Relaxed structures from a DFT study of Nb on Pt's site at the 1/2⟨110⟩ 60° dislocation in Pt (Fm-3m)

They can include metastable forms and reference structures, such as a clean host or a free molecule. Learned potentials proposed many of the starting structures, and made any amorphous part.

The defect in the dipole's cell (NbPt629), relaxed in PBEsol with the first 420 atoms held:
630
Lattice="42.2779 0 -0.6929 1.1936 27.1104 0.6847 0 0 8.3149" pbc="T T T"
Pt 19.886 1.14 -0.294
Pt 26.504 3.087 -0.287
Pt 40.86 10.074 -0.264
Pt 42.398 12.442 -0.335
Pt 14.929 1.365 -0.198
Pt 28.166 5.28 -0.194
Pt 23.306 5.441 -0.23
Pt 25.012 7.633 -0.173
Pt 39.349 7.726 -0.17
Pt 31.406 2.979 -0.138
Pt 41.211 3.319 -0.053
Pt 33.006 5.25 -0.098
Pt 37.839 5.403 -0.083
Pt 29.799 7.508 -0.136
Pt 34.577 7.553 -0.115
Pt 39.685 1.034 0.012
Pt 36.293 3.096 -0.031
Pt 6.497 8.136 0.16
Pt 19.104 19.406 0.208
Pt 3.283 10.302 0.276
Pt 1.832 7.935 0.397
Pt 19.376 26.111 0.375
Pt 3.902 3.552 0.641
Pt 0.425 5.613 0.55
Pt 2.385 1.282 0.67
Pt 5.384 5.79 0.67
Pt 7.409 1.505 0.841
Pt 42.799 23.824 0.782
Pt 22.359 1.022 1.047
Pt 17.409 1.259 1.143
Pt 24.053 3.176 1.091
Pt 40.049 12.33 1.115
Pt 41.607 14.702 1.062
Pt 12.444 1.446 1.191
Pt 19.124 3.394 1.151
Pt 9.064 3.68 1.159
Pt 30.59 5.237 1.244
Pt 25.738 5.352 1.16
Pt 20.866 5.542 1.173
Pt 15.929 5.752 1.247
Pt 27.405 7.556 1.227
Pt 22.625 7.728 1.214
Pt 41.734 7.829 1.162
Pt 38.498 9.97 1.181
Pt 33.849 3.011 1.324
Pt 14.135 3.605 1.255
Pt 35.419 5.313 1.308
Pt 40.266 5.507 1.277
Pt 10.762 5.854 1.346
Pt 32.19 7.507 1.269
Pt 36.963 7.631 1.253
Pt 17.899 7.949 1.26
Pt 13.284 8.148 1.343
Pt 24.306 9.941 1.27
Pt 19.616 10.17 1.302
Pt 37.2 0.908 1.405
Pt 42.171 1.156 1.377
Pt 38.747 3.204 1.353
Pt 8.763 8.133 1.436
Pt 14.958 10.408 1.369
Pt 21.236 12.392 1.36
Pt 16.558 12.638 1.411
Pt 2.049 26.11 1.411
Pt 7.009 26.345 1.436
Pt 10.299 10.499 1.458
Pt 11.866 12.784 1.473
Pt 18.149 14.861 1.467
Pt 13.451 15.044 1.499
Pt 8.742 15.061 1.545
Pt 15.062 17.283 1.539
Pt 10.327 17.362 1.539
Pt 7.154 19.589 1.536
Pt 3.893 21.74 1.505
Pt 8.726 21.892 1.52
Pt 5.439 24.047 1.453
Pt 5.625 10.413 1.583
Pt 7.17 12.741 1.56
Pt 4.032 14.919 1.631
Pt 5.595 17.263 1.58
Pt 2.381 19.417 1.591
Pt 16.719 19.502 1.596
Pt 11.931 19.631 1.558
Pt 13.566 21.857 1.617
Pt 10.327 24.161 1.561
Pt 4.186 8.041 1.68
Pt 0.937 10.184 1.742
Pt 2.468 12.557 1.679
Pt 0.869 17.07 1.684
Pt 18.426 21.693 1.653
Pt 20.14 23.853 1.695
Pt 15.229 24.049 1.711
Pt 21.849 25.993 1.715
Pt 11.971 26.372 1.709
Pt 16.908 26.219 1.792
Pt 2.878 5.714 1.933
Pt 1.406 3.435 2.005
Pt 4.893 1.414 2.082
Pt 41.839 25.987 2.124
Pt 6.46 3.672 2.175
Pt 42.273 19.314 2.337
Pt 42.398 12.442 2.437
Pt 19.886 1.14 2.478
Pt 9.943 1.492 2.474
Pt 26.504 3.087 2.484
Pt 21.594 3.28 2.498
Pt 23.306 5.441 2.541
Pt 40.859 10.074 2.507
Pt 14.929 1.365 2.573
Pt 31.406 2.979 2.634
Pt 16.637 3.508 2.587
Pt 28.166 5.28 2.577
Pt 18.411 5.65 2.59
Pt 8.079 5.824 2.644
Pt 29.799 7.508 2.636
Pt 25.012 7.633 2.599
Pt 39.349 7.726 2.602
Pt 20.252 7.835 2.617
Pt 36.293 3.096 2.741
Pt 41.211 3.319 2.719
Pt 11.615 3.668 2.662
Pt 33.006 5.25 2.674
Pt 37.839 5.403 2.688
Pt 13.394 5.828 2.683
Pt 34.577 7.553 2.657
Pt 15.576 8.061 2.684
Pt 21.955 10.049 2.667
Pt 17.285 10.295 2.717
Pt 39.685 1.034 2.783
Pt 11.017 8.177 2.773
Pt 12.629 10.482 2.798
Pt 18.898 12.518 2.77
Pt 14.214 12.732 2.826
Pt 2.986 23.939 2.84
Pt 4.534 26.236 2.789
Pt 6.497 8.136 2.932
Pt 7.97 10.47 2.898
Pt 9.519 12.784 2.899
Pt 15.803 14.967 2.87
Pt 11.096 15.078 2.904
Pt 17.423 17.193 2.923
Pt 7.96 17.331 2.938
Pt 12.695 17.344 2.923
Pt 4.767 19.512 2.939
Pt 9.541 19.634 2.925
Pt 1.466 21.637 2.916
Pt 6.312 21.83 2.886
Pt 11.142 21.902 2.95
Pt 7.883 24.131 2.87
Pt 9.486 26.403 2.935
Pt 3.283 10.302 3.048
Pt 4.817 12.664 3.001
Pt 6.387 15.004 2.968
Pt 3.231 17.173 3.01
Pt 19.104 19.406 2.98
Pt 14.325 19.58 2.967
Pt 15.994 21.783 3.035
Pt 12.779 24.121 3.044
Pt 1.679 14.814 3.077
Pt 17.681 23.958 3.103
Pt 19.376 26.111 3.147
Pt 1.832 7.935 3.169
Pt 14.443 26.308 3.173
Pt 0.425 5.613 3.322
Pt 2.385 1.282 3.441
Pt 3.902 3.552 3.412
Pt 5.385 5.79 3.442
Pt 7.409 1.505 3.613
Pt 42.799 23.824 3.553
Pt 22.359 1.022 3.818
Pt 41.607 14.702 3.833
Pt 17.409 1.259 3.915
Pt 24.053 3.176 3.863
Pt 19.124 3.394 3.923
Pt 9.064 3.68 3.931
Pt 25.738 5.352 3.931
Pt 20.866 5.543 3.944
Pt 41.734 7.829 3.933
Pt 40.049 12.33 3.886
Pt 12.444 1.446 3.963
Pt 14.135 3.605 4.027
Pt 30.59 5.237 4.016
Pt 40.266 5.507 4.048
Pt 15.929 5.752 4.018
Pt 32.19 7.507 4.04
Pt 27.405 7.556 3.998
Pt 36.963 7.631 4.025
Pt 22.625 7.728 3.986
Pt 17.9 7.949 4.032
Pt 24.306 9.941 4.042
Pt 38.498 9.97 3.953
Pt 42.171 1.156 4.149
Pt 33.849 3.011 4.096
Pt 38.747 3.204 4.125
Pt 35.419 5.313 4.079
Pt 10.763 5.854 4.118
Pt 13.284 8.148 4.114
Pt 19.616 10.17 4.074
Pt 14.958 10.408 4.14
Pt 21.236 12.392 4.132
Pt 37.2 0.908 4.177
Pt 8.763 8.133 4.208
Pt 10.299 10.499 4.23
Pt 16.558 12.638 4.183
Pt 11.866 12.784 4.245
Pt 18.149 14.861 4.239
Pt 5.439 24.047 4.225
Pt 2.049 26.11 4.182
Pt 7.009 26.345 4.208
Pt 7.17 12.741 4.331
Pt 13.451 15.044 4.271
Pt 8.742 15.061 4.316
Pt 15.062 17.283 4.311
Pt 10.327 17.362 4.311
Pt 7.153 19.589 4.308
Pt 11.931 19.631 4.33
Pt 3.893 21.74 4.277
Pt 8.726 21.892 4.292
Pt 10.327 24.161 4.332
Pt 5.625 10.413 4.355
Pt 2.468 12.557 4.45
Pt 4.032 14.919 4.403
Pt 5.595 17.263 4.352
Pt 2.381 19.417 4.362
Pt 16.719 19.502 4.367
Pt 18.426 21.693 4.425
Pt 13.566 21.857 4.389
Pt 4.186 8.041 4.452
Pt 0.937 10.184 4.514
Pt 0.869 17.07 4.456
Pt 20.14 23.853 4.467
Pt 15.229 24.049 4.482
Pt 21.849 25.992 4.487
Pt 11.971 26.372 4.48
Pt 16.908 26.219 4.564
Pt 2.878 5.714 4.705
Pt 1.406 3.435 4.777
Pt 4.894 1.414 4.854
Pt 6.46 3.672 4.947
Pt 41.839 25.987 4.895
Pt 42.273 19.314 5.109
Pt 19.886 1.14 5.25
Pt 9.943 1.492 5.246
Pt 42.398 12.442 5.208
Pt 14.929 1.365 5.345
Pt 26.504 3.087 5.256
Pt 21.594 3.28 5.27
Pt 28.166 5.28 5.349
Pt 23.306 5.441 5.313
Pt 40.859 10.074 5.279
Pt 31.406 2.979 5.406
Pt 16.638 3.508 5.359
Pt 11.615 3.668 5.433
Pt 33.006 5.25 5.445
Pt 18.412 5.65 5.362
Pt 8.079 5.824 5.416
Pt 29.799 7.508 5.408
Pt 25.012 7.633 5.37
Pt 34.577 7.553 5.428
Pt 39.349 7.726 5.373
Pt 20.252 7.835 5.389
Pt 21.955 10.049 5.439
Pt 36.293 3.096 5.513
Pt 41.211 3.319 5.491
Pt 37.839 5.403 5.46
Pt 13.394 5.828 5.455
Pt 15.576 8.061 5.456
Pt 11.017 8.177 5.545
Pt 17.285 10.295 5.489
Pt 18.898 12.518 5.542
Pt 39.685 1.034 5.555
Pt 12.629 10.482 5.569
Pt 14.214 12.732 5.597
Pt 15.803 14.967 5.641
Pt 2.986 23.939 5.612
Pt 7.883 24.131 5.642
Pt 4.534 26.236 5.56
Pt 6.497 8.136 5.703
Pt 7.97 10.47 5.67
Pt 9.519 12.784 5.67
Pt 6.387 15.004 5.739
Pt 11.096 15.078 5.675
Pt 17.423 17.193 5.695
Pt 7.96 17.331 5.71
Pt 12.695 17.344 5.695
Pt 4.767 19.512 5.711
Pt 9.541 19.634 5.697
Pt 14.325 19.58 5.739
Pt 1.465 21.637 5.688
Pt 6.312 21.83 5.658
Pt 11.142 21.902 5.722
Pt 9.486 26.403 5.706
Pt 3.283 10.302 5.819
Pt 4.817 12.664 5.772
Pt 1.679 14.814 5.848
Pt 3.231 17.173 5.782
Pt 19.104 19.406 5.751
Pt 15.994 21.783 5.807
Pt 12.779 24.121 5.815
Pt 1.832 7.935 5.94
Pt 17.68 23.958 5.875
Pt 19.376 26.111 5.919
Pt 14.443 26.308 5.944
Pt 0.425 5.613 6.093
Pt 2.385 1.282 6.213
Pt 3.902 3.552 6.184
Pt 5.385 5.79 6.213
Pt 42.799 23.824 6.325
Pt 7.409 1.505 6.384
Pt 22.359 1.022 6.59
Pt 24.053 3.176 6.634
Pt 41.607 14.702 6.605
Pt 17.409 1.259 6.687
Pt 12.444 1.446 6.735
Pt 19.124 3.394 6.695
Pt 9.064 3.68 6.702
Pt 25.738 5.352 6.703
Pt 20.866 5.543 6.716
Pt 41.734 7.829 6.705
Pt 38.498 9.97 6.725
Pt 40.049 12.33 6.658
Pt 14.135 3.605 6.798
Pt 30.59 5.237 6.788
Pt 40.266 5.507 6.82
Pt 15.929 5.752 6.79
Pt 32.19 7.507 6.812
Pt 27.405 7.556 6.77
Pt 36.963 7.631 6.797
Pt 22.625 7.728 6.758
Pt 17.9 7.949 6.803
Pt 24.306 9.941 6.814
Pt 19.616 10.17 6.846
Pt 37.2 0.908 6.948
Pt 42.171 1.156 6.921
Pt 33.849 3.011 6.867
Pt 38.747 3.204 6.897
Pt 35.419 5.313 6.851
Pt 10.762 5.854 6.889
Pt 13.284 8.148 6.886
Pt 14.958 10.408 6.912
Pt 21.236 12.392 6.904
Pt 8.763 8.133 6.98
Pt 10.299 10.499 7.002
Pt 16.558 12.638 6.954
Pt 11.866 12.784 7.017
Pt 18.149 14.861 7.011
Pt 13.451 15.044 7.042
Pt 3.893 21.74 7.048
Pt 5.439 24.047 6.996
Pt 2.049 26.11 6.954
Pt 7.009 26.345 6.979
Pt 5.625 10.413 7.126
Pt 7.17 12.741 7.103
Pt 8.742 15.061 7.088
Pt 5.595 17.263 7.123
Pt 15.062 17.283 7.083
Pt 10.327 17.362 7.083
Pt 2.381 19.417 7.134
Pt 16.719 19.502 7.139
Pt 7.153 19.589 7.08
Pt 11.931 19.631 7.101
Pt 8.726 21.892 7.063
Pt 10.327 24.161 7.104
Pt 4.186 8.041 7.224
Pt 2.468 12.557 7.222
Pt 4.032 14.919 7.174
Pt 0.869 17.07 7.227
Pt 18.426 21.693 7.196
Pt 13.566 21.857 7.16
Pt 20.14 23.853 7.239
Pt 0.937 10.184 7.286
Pt 15.229 24.049 7.254
Pt 21.849 25.992 7.259
Pt 16.908 26.219 7.336
Pt 11.971 26.372 7.252
Pt 1.406 3.435 7.549
Pt 2.878 5.714 7.477
Pt 4.893 1.414 7.625
Pt 6.46 3.672 7.718
Pt 41.839 25.987 7.667
Pt 42.273 19.314 7.88
Pt 9.943 1.492 8.018
Pt 21.594 3.28 8.042
Pt 16.637 3.508 8.131
Pt 18.411 5.65 8.134
Pt 11.615 3.668 8.205
Pt 8.079 5.824 8.187
Pt 13.393 5.828 8.227
Pt 20.252 7.835 8.16
Pt 15.576 8.061 8.227
Pt 21.955 10.049 8.211
Pt 11.017 8.177 8.317
Pt 17.285 10.295 8.261
Pt 12.629 10.482 8.341
Pt 18.898 12.518 8.314
Pt 4.533 26.236 8.332
Pt 7.97 10.47 8.442
Pt 14.214 12.732 8.369
Pt 9.519 12.784 8.442
Pt 15.803 14.967 8.413
Pt 11.096 15.078 8.447
Pt 6.312 21.83 8.429
Pt 2.986 23.939 8.384
Pt 7.883 24.131 8.414
Pt 4.817 12.664 8.544
Pt 6.387 15.004 8.511
Pt 17.423 17.193 8.467
Pt 7.96 17.331 8.482
Pt 12.695 17.344 8.467
Pt 4.767 19.512 8.483
Pt 9.541 19.634 8.468
Pt 14.325 19.58 8.511
Pt 1.465 21.637 8.46
Pt 11.142 21.902 8.493
Pt 9.485 26.403 8.478
Pt 1.679 14.814 8.62
Pt 3.231 17.173 8.554
Pt 15.994 21.783 8.578
Pt 17.68 23.958 8.647
Pt 12.779 24.121 8.587
Pt 14.443 26.308 8.716
Pt 24.827 0.911 -0.366
Pt 29.764 0.766 -0.275
Pt 39.257 14.587 -0.259
Pt 36.134 9.881 -0.16
Pt 37.695 12.227 -0.21
Pt 26.67 9.849 -0.117
Pt 31.403 9.785 -0.119
Pt 28.282 12.099 -0.079
Pt 32.985 12.092 -0.125
Pt 29.864 14.386 -0.054
Pt 34.552 14.408 -0.136
Pt 34.731 0.806 -0.013
Pt 23.577 12.268 -0.046
Pt 25.168 14.485 0.007
Pt 31.418 16.708 -0.05
Pt 32.921 19.02 -0.033
Pt 20.489 14.737 0.059
Pt 26.754 16.715 0.052
Pt 22.101 16.959 0.117
Pt 28.388 18.97 0.071
Pt 31.119 21.268 0.072
Pt 23.8 19.185 0.164
Pt 25.849 21.377 0.168
Pt 20.872 21.597 0.249
Pt 29.301 25.688 0.244
Pt 32.72 23.487 0.297
Pt 22.621 23.74 0.268
Pt 24.333 25.87 0.275
Pt 34.347 25.659 0.591
Pt 36.345 21.349 0.749
Pt 37.835 23.591 0.776
Pt 39.352 25.863 0.752
Pt 41.308 21.53 0.868
Pt 27.289 0.825 1.03
Pt 39.898 19.207 1.011
Pt 38.443 16.841 1.138
Pt 28.954 3.015 1.155
Pt 35.339 12.138 1.225
Pt 36.905 14.481 1.193
Pt 32.245 0.742 1.265
Pt 29.037 9.797 1.27
Pt 33.769 9.808 1.251
Pt 30.634 12.071 1.287
Pt 25.928 12.162 1.322
Pt 32.208 14.355 1.299
Pt 33.746 16.676 1.293
Pt 35.227 19.001 1.257
Pt 27.514 14.399 1.366
Pt 22.828 14.609 1.42
Pt 29.083 16.653 1.402
Pt 30.662 18.967 1.382
Pt 24.425 16.83 1.473
Pt 19.766 17.08 1.525
Pt 26.091 19.066 1.527
Pt 28.376 21.294 1.491
Pt 30.129 23.465 1.545
Pt 21.457 19.299 1.575
Pt 33.674 21.313 1.604
Pt 23.323 21.488 1.603
Pt 25.112 23.617 1.597
Pt 26.811 25.76 1.621
Pt 31.791 25.647 1.742
Pt 35.276 23.476 2.022
Pt 36.842 25.732 2.109
Pt 40.327 23.708 2.185
Pt 38.858 21.43 2.25
Pt 24.826 0.91 2.406
Pt 40.791 16.959 2.446
Pt 29.759 0.763 2.497
Pt 39.258 14.586 2.513
Pt 37.557 19.097 2.49
Pt 36.133 9.879 2.613
Pt 32.99 12.063 2.65
Pt 37.695 12.225 2.562
Pt 34.551 14.399 2.635
Pt 36.096 16.729 2.606
Pt 31.401 9.777 2.654
Pt 26.669 9.851 2.654
Pt 28.282 12.094 2.694
Pt 23.579 12.268 2.725
Pt 29.864 14.359 2.721
Pt 31.416 16.651 2.737
Pt 34.722 0.799 2.757
Pt 25.167 14.488 2.78
Pt 20.488 14.736 2.831
Pt 26.75 16.718 2.824
Pt 28.405 18.978 2.84
Pt 32.916 19.005 2.759
Pt 30.993 21.269 2.833
Pt 22.098 16.954 2.889
Pt 23.772 19.181 2.936
Pt 25.803 21.379 2.945
Pt 27.609 23.514 2.933
Pt 20.864 21.595 3.023
Pt 22.615 23.739 3.042
Pt 29.285 25.69 3.02
Pt 24.33 25.868 3.048
Pt 32.668 23.453 3.073
Pt 34.32 25.64 3.358
Pt 36.368 21.346 3.518
Pt 37.838 23.593 3.545
Pt 39.351 25.864 3.521
Pt 41.308 21.53 3.639
Pt 27.288 0.824 3.804
Pt 39.898 19.206 3.786
Pt 28.953 3.015 3.926
Pt 38.442 16.839 3.912
Pt 32.245 0.741 4.034
Pt 29.037 9.797 4.043
Pt 33.769 9.808 4.029
Pt 35.34 12.139 3.999
Pt 36.906 14.481 3.963
Pt 35.225 19 4
Pt 30.635 12.069 4.062
Pt 25.928 12.163 4.095
Pt 27.515 14.401 4.138
Pt 32.208 14.36 4.065
Pt 33.744 16.682 4.069
Pt 22.828 14.609 4.193
Pt 29.084 16.657 4.163
Pt 24.426 16.83 4.248
Pt 30.651 18.977 4.219
Pt 19.767 17.081 4.297
Pt 26.093 19.064 4.266
Pt 28.38 21.293 4.273
Pt 30.123 23.456 4.323
Pt 21.459 19.301 4.353
Pt 33.743 21.318 4.361
Pt 23.328 21.489 4.38
Pt 25.114 23.615 4.377
Pt 26.811 25.757 4.397
Pt 31.791 25.643 4.511
Pt 35.306 23.491 4.789
Pt 36.854 25.739 4.878
Pt 38.861 21.426 5.024
Pt 40.33 23.708 4.955
Pt 24.827 0.911 5.178
Pt 40.79 16.958 5.218
Pt 29.762 0.765 5.267
Pt 37.695 12.226 5.334
Pt 39.258 14.587 5.285
Pt 37.539 19.101 5.262
Pt 26.67 9.85 5.425
Pt 31.403 9.784 5.427
Pt 36.134 9.881 5.385
Pt 32.985 12.091 5.422
Pt 34.551 14.41 5.405
Pt 36.099 16.735 5.375
Pt 34.733 0.808 5.528
Pt 28.282 12.1 5.466
Pt 23.576 12.267 5.496
Pt 29.864 14.383 5.496
Pt 31.413 16.703 5.528
Pt 32.915 19.025 5.545
Pt 25.168 14.485 5.552
Pt 20.489 14.738 5.603
Pt 26.757 16.715 5.596
Pt 28.388 18.974 5.62
Pt 31.178 21.271 5.58
Pt 22.101 16.96 5.662
Pt 23.802 19.187 5.709
Pt 25.862 21.377 5.723
Pt 27.638 23.51 5.713
Pt 20.874 21.598 5.796
Pt 32.734 23.487 5.844
Pt 22.622 23.741 5.815
Pt 29.301 25.683 5.792
Pt 24.334 25.87 5.82
Pt 34.352 25.664 6.13
Pt 36.367 21.35 6.292
Pt 37.848 23.595 6.317
Pt 39.358 25.865 6.294
Pt 41.308 21.529 6.411
Pt 27.292 0.826 6.574
Pt 39.895 19.207 6.557
Pt 28.954 3.016 6.698
Pt 36.905 14.484 6.735
Pt 38.442 16.843 6.683
Pt 32.254 0.748 6.807
Pt 29.038 9.799 6.814
Pt 33.768 9.817 6.798
Pt 30.633 12.082 6.833
Pt 35.339 12.145 6.769
Pt 32.203 14.392 6.841
Pt 33.761 16.687 6.836
Pt 35.218 19.008 6.782
Pt 25.922 12.151 6.865
Pt 27.511 14.392 6.909
Pt 29.097 16.704 6.944
Pt 22.828 14.61 6.963
Pt 24.428 16.83 7.017
Nb 30.63 19.024 6.953
Pt 28.528 21.295 7.038
Pt 19.767 17.082 7.068
Pt 26.106 19.062 7.055
Pt 21.465 19.303 7.121
Pt 33.727 21.331 7.145
Pt 23.349 21.491 7.148
Pt 30.191 23.474 7.091
Pt 25.128 23.62 7.144
Pt 26.821 25.761 7.166
Pt 31.814 25.66 7.284
Pt 35.311 23.494 7.563
Pt 40.33 23.707 7.729
Pt 36.86 25.74 7.652
Pt 38.856 21.427 7.798
Pt 40.791 16.958 7.989
Pt 37.536 19.104 8.036
Pt 36.1 16.736 8.151
Pt 27.638 23.513 8.469
